First-principles data

| formula | method | remark | single-path hopping rate in the second most favourable direction at 25 °C [s⁻¹] | single-path hopping rate in the second most favourable direction at 100 °C [s⁻¹] | single-path hopping rate in the second most favourable direction at 250 °C [s⁻¹] | single-path hopping rate in the second most favourable direction at 400 °C [s⁻¹] |
|---|---|---|---|---|---|---|
| single Au adatom on bare α-quartz SiO2(0001), closed by siloxane bridges | transition-state theory on HSE06//r²SCAN+rVV10 | the same calculation in r2SCAN+rVV10 missed its lab check on barriers; the prefactor is assumed, and may be tenfold off; only a scale, as the barrier is under 3 kT | 5.5e+12 | 7.1e+12 | 1e+13 | 1.3e+13 |
| single Si adatom on bare C54-TiSi2(001) | transition-state theory on rev-vdW-DF2 with r²SCAN+rVV10's prefactor | the same calculation in r2SCAN+rVV10 missed its lab check on barriers; the thin slab distorts; the surface is metastable, as it has a lower form | 0.0028 | 3.3 | 11000 | 960000 |
| single Ti adatom on uncoated AlN(10$\bar{1}$0) | transition-state theory on r²SCAN+rVV10 | this method missed its lab check on barriers; the adatom is metastable, as it's lower once it enters or rearranges the surface; assumes that the spin changes freely along the path | 5e-24 | 1.1e-16 | 2.8e-08 | 0.0012 |
| single Ge adatom on bare Ge(100), with buckled dimers (p(2×2)) | transition-state theory on HSE06//r²SCAN+rVV10 | the same calculation in r2SCAN+rVV10 missed its lab check on barriers; the prefactor is assumed, and may be tenfold off | 5.8e-08 | 0.00077 | 42 | 19000 |
| a single Cu adatom on W(100) | transition-state theory on r²SCAN+rVV10 | this method missed its lab check on barriers; the slab's magnetism may be an artefact | 0.058 | 34 | 48000 | 2.7e+06 |
| single Ta adatom on the Cu(110) surface | transition-state theory on r²SCAN+rVV10 | this method missed its lab check on barriers; the adatom is metastable, as it's lower once it enters or rearranges the surface | 5.2e-26 | 2.1e-18 | 9.5e-10 | 6.1e-05 |
| F/c-TaN(100) (single adatom, clean distorted surface) | transition-state theory on rev-vdW-DF2 | the same calculation in r2SCAN+rVV10 missed its lab check on barriers; a soft, vacancy-free slab, unlike the real crystal | 3.3e-06 | 0.014 | 200 | 40000 |
| single Si adatom on bare Si(100), with buckled dimers (p(2×2)) | transition-state theory on rev-vdW-DF2 with r²SCAN+rVV10's prefactor | the same calculation in r2SCAN+rVV10 missed its lab check on barriers; the search for paths was incomplete; probably depends on the cell's size | 6.4e-06 | 0.033 | 560 | 120000 |
| single Cu adatom on the Al(110) surface | transition-state theory on PBEsol with r²SCAN+rVV10's prefactor | the same calculation in r2SCAN+rVV10 missed its lab check on barriers; the adatom is metastable, as it's lower once it enters or rearranges the surface | 2e-08 | 0.00025 | 11 | 4300 |
| single Rh adatom on uncoated GaAs(110) | transition-state theory on HSE06//r²SCAN+rVV10 with r²SCAN+rVV10's prefactor | the same calculation in r2SCAN+rVV10 missed its lab check on barriers; it lies within the top layers, so is no ordinary adatom | 1.8e-14 | 3.1e-09 | 0.0028 | 5.6 |
| single Ru adatom on the Ag(110) surface | transition-state theory on RPBE with r²SCAN+rVV10's prefactor | the same calculation in r2SCAN+rVV10 missed its lab check on barriers; the adatom is metastable, as it's lower once it enters or rearranges the surface | 3.3e-12 | 2.3e-07 | 0.076 | 88 |
| adsorbed N monomer on the clean (001) surface of beta-Mo$_{2}$N | transition-state theory on RPBE with rev-vdW-DF2's prefactor | the same calculation in r2SCAN+rVV10 missed its lab check on barriers | 8.6e-26 | 3.3e-18 | 1.4e-09 | 8.5e-05 |
| single Mo adatom on the Rh(110) surface | transition-state theory on PBEsol | the same calculation in r2SCAN+rVV10 missed its lab check on barriers; the adatom is metastable, as it's lower once it enters or rearranges the surface | 2.5e-22 | 1.6e-15 | 8.7e-08 | 0.0017 |
| single cobalt adatom on the bare NiSi(010) surface indexed in the Pnma setting with b as the smallest lattice parameter | transition-state theory on rev-vdW-DF2 with r²SCAN+rVV10's prefactor | the same calculation in r2SCAN+rVV10 missed its lab check on barriers; functionals disagree on its spin; the thin slab distorts; the surface is metastable, as it has a lower form; the prefactor is assumed, and may be tenfold off | 1.4e-28 | 2.2e-20 | 4.8e-11 | 7.2e-06 |
| single Ir adatom on Ir(110)-(1×2), with missing rows | transition-state theory on RPBE with r²SCAN+rVV10's prefactor | the same calculation in r2SCAN+rVV10 missed its lab check on barriers | 1.2e-09 | 2e-05 | 1.4 | 650 |
| single Rh adatom on the Mo(100) surface | transition-state theory on RPBE with PBEsol's prefactor | the same calculation in r2SCAN+rVV10 missed its lab check on barriers | 0.032 | 20 | 29000 | 1.7e+06 |
| single Cu adatom on uncoated GaN(10$\bar{1}$0) | transition-state theory on PBEsol with r²SCAN+rVV10's prefactor | the same calculation in r2SCAN+rVV10 missed its lab check on barriers | 2.2e-06 | 0.013 | 260 | 64000 |
| single Rh adatom on the Ru(10$\bar{1}$0) surface | transition-state theory on r²SCAN+rVV10 with PBEsol's prefactor | this method missed its lab check on barriers; the slab's magnetism may be an artefact | 1.2e-11 | 5.4e-07 | 0.11 | 100 |
| single Ni adatom on clean tetragonal W$_{2}$N(001) (β-Mo$_{2}$N structure) | transition-state theory on r²SCAN+rVV10 with rev-vdW-DF2's prefactor | this method missed its lab check on barriers; the adatom is metastable, as it's lower once it enters or rearranges the surface; the slab's magnetism may be an artefact; the surface is metastable, as it has a lower form | 1.3e-07 | 0.00094 | 23 | 6100 |
| single Cu adatom on uncoated InAs(110) | transition-state theory on r²SCAN+rVV10 | this method missed its lab check on barriers; the adatom is metastable, as it's lower once it enters or rearranges the surface | 0.00013 | 0.22 | 1100 | 130000 |